First-principles data

compound	space group	functional	calculated band gap [eV]
RbNaClI	#99	PBE	3.7